An ordered monolayer of the thiol C11H25NS (R-SH → RS* + ½ H2, R = 11-aminoundecyl) on bare Al(111) was studied in r2SCAN+rVV10 on rev-vdW-DF2 geometries (remark: this kind of calculation missed its lab check), where its packing density with the lowest energy per molecule (out of 3.63, 4.15 and 4.84) equals 3.63 molecules/nm². A vanadium dopant on an Al site in Y₃Al₅O₁₂ garnet (lattice site of multiplicity 16 and Wyckoff letter a, bonded to 6 O, bond lengths averaging 1.92 Å) was studied in DD-RSH-CAM (remark: this method missed its lab check), where its highest stable charge equals 2 e. Within r2SCAN + a Boltzmann size-effect model, Nb3B4 (space group Immm) ((011) top surface, current in that plane and perpendicular to [100], single crystal with fully diffuse surfaces) (remark: not checked against measurements; its bulk resistivity comes from a calculation that missed its lab check) is found to have a square-wire resistivity at 295 K (5 nm wide) of 35.5 μΩ cm, a square-wire resistivity at 295 K (10 nm wide) of 23.2 μΩ cm and a square-wire resistivity at 295 K (20 nm wide) of 17.0 μΩ cm. Within optB88-vdW on rev-vdW-DF2 geometries, an ordered monolayer of the carboxylic acid C7H6O2 (R-COOH → RCOO* + H*, R = phenyl, H* on a surface anion) on uncoated GaN(101̄0) substrate (molecular coverage 3.04 nm⁻², 1 per periodic cell) (remark: not checked against measurements) is found to have a reaction energy per molecule (from the uncoated surface and the gas, negative if favourable) of -3.96 eV. Within r2SCAN+rVV10, a Si dangling bond (backed by three C) near the interface of SiO2 on the polar faces of 4H-SiC (model 3) (0.6 Å into the 4H-SiC from interface 1, the Si face, (0001), of 4H-SiC against SiO2, total charge 0, reaction: Si• + HF → Si-F + H) (remark: one path at one site in one model; the released atom ends up bonded, not free; not checked against measurements) is found to have an energy of the initial state relative to the neutral dangling bond alone and HF in the gas of -0.42 eV, an energy of the transition state relative to the neutral dangling bond alone and HF in the gas of 0.61 eV and an energy of the final state relative to the neutral dangling bond alone and HF in the gas of -3.10 eV. An N atom (bonded to C and Ta) of intact adsorbed Ta(NtBu)(NEt2)3 on bare Pnma-NiSi(010) (shortest cell edge along b) (areal coverage of 0.44 per square nanometer) was studied in PBEsol ΔSCF on r2SCAN+rVV10 geometries (remark: its lab check passed, but had no case like this; the thin slab distorts; the surface is metastable, as it has a lower form; a charge-transfer final state, so the main line may lie higher), where its core-level N 1s binding energy (from the Fermi level, calibrated to one measured line) equals 397.42 eV. Within HSE, an In_Hf-Lu_Hf pair in monoclinic hafnium(IV) oxide (spin state with total moment 1 μB for defect charge -1 and 0 μB for defect charge -2, metastable form of the defect at charge -1) (remark: one charge is never the lowest (negative U); the pair isn't bound at some charges) is found to have a transition level above valence band (-1/-2) of 0.69 eV and a transition level below conduction band (-1/-2) of 5.03 eV. Within PBE0-D3(BJ)//ωB97X-D3(BJ), the gas-phase oxidative addition Ir(acac)(cod) + CH3OH → IrH(CH3O)(acac)(cod) (acac: acetylacetonate, cod: 1,5-cyclooctadiene) (remark: the same calculation in ωB97M-V missed its lab check on activation energies) is found to have an activation enthalpy at 298 K (from separated reactants, singlet path) of 128.2 kJ/mol. The etch reaction CaF2(s) + 2 CH3OH(g) → Ca(OCH3)2(g) + 2 HF(g) of bulk crystalline CaF₂ (space group Fm-3m) was studied in RPBE//r2SCAN+rVV10 (remark: only r2SCAN+rVV10 has a lab check's verdict), where its overall reaction energy per atom removed equals 4.57 eV. Within ωB97X-D3(BJ), the reactant complex of the gas-phase ligand exchange Ta((CH3)3CN)(N(CH3)2)3 + SiH2Cl2 → TaH((CH3)3CN)(N(CH3)2)2 + SiHCl2N(CH3)2 (multiplicity = 1) is found to have a Ta-N distance (bond that the reaction breaks) of 2.19 Å, a Ta-N Mayer bond order (bond that the reaction breaks) of 0.55, a Si-H distance (bond that the reaction breaks) of 1.48 Å, a Si-H Mayer bond order (bond that the reaction breaks) of 0.92, a Ta-H distance (bond that the reaction forms) of 3.38 Å and a Ta-H Mayer bond order (bond that the reaction forms) of 0.03. An O atom (bonded to C, and to Ge of the surface) of intact adsorbed EtCOOH on clean (100) surface of germanium with p(2×2) ordering of buckled dimers (areal coverage of 0.78 per square nanometer) was studied in r2SCAN ΔSCF on r2SCAN+rVV10 geometries (remark: not checked against measurements), where its initial-state part of the O 1s shift (relative to O bonded to C in gaseous EtCOOH) equals 2.37 eV. the reaction Al(acac)Cl2* → Al(acac)Cl* + Cl* on Al/Cu-terminated η2-CuAl(001) (axes b < c < a) (acac: acetylacetonate) was studied in harmonic transition-state theory on rev-vdW-DF2 (remark: this method missed its lab check on barriers; the saddle has no imaginary mode on a rigid slab), where its log10 of the forward rate constant in s⁻¹ (200 °C) equals 12.1, its log10 of the forward rate constant in s⁻¹ (300 °C) equals 12.2, its log10 of the forward rate constant in s⁻¹ (400 °C) equals 12.2, its log10 of the backward rate constant in s⁻¹ (300 °C, per site at unit coverages) equals 9.4 and its log10 of the reaction probability per collision from the gas (300 °C) equals 0.0. The reaction H2O(g) → O(surface) + H2(g) on InP(110) + 0.7 O/nm² (adsorbed on the bare surface) (1.47 nm² surface cell) was studied in r2SCAN+rVV10 (remark: this method missed its lab check on metals; this coverage is unstable against its neighbours, or a lower structure was missed), where its mean reaction energy (from zero up to this coverage) equals 0.78 eV. Within optB86b-vdW on r2SCAN geometries, Rh_C in trigonal ditantalum carbide (space group P3̄m1) (remark: not checked against measurements) is found to have a solution energy (against bulk Rh and diamond) of 6.25 eV. Within HSE06 ΔSCF on r2SCAN+rVV10 geometries, a surface In atom (bonded to 5 O, and to F of the adsorbate; 1.2 Å below the adsorbate-free surface's top heavy atom; one of 2 alike) beside reacted WF6 (split into F5W (on In and O) and F (on In)) on (111)-oriented bixbyite In₂O₃ with a bare surface (areal coverage of 0.56 per square nanometer) (remark: its lab check passed, but had no case like this; its calibration, in a metal, may not carry over; other products may be lower) is found to have a core-level In 3d5/2 binding energy (from the vacuum level of the adsorbate-free surface, calibrated to one measured line) of 449.61 eV. An O atom (bonded to 3 In; 3.76 Å from the defect) at an O vacancy holding one H (charge -1; as H on metal; the missing O was bonded to 1 In, 2 Ga and 1 Zn; nearest metals Ga at 1.8 Å, In at 1.9 Å, Ga at 2.3 Å, Zn at 2.3 Å and Ga at 3.5 Å) in a-In–Ga–Zn–O with cation ratio In:Ga:Zn = 3:2:1 was studied in r²SCAN (remark: such values missed their lab check; a learned potential made the glass; metals trap two of the electrons, and in HSE06 such forms are almost never as stable as charge +1), where its quadrupole coupling C_Q of ¹⁷O equals -4.67 MHz and its field-gradient asymmetry η equals 0.63.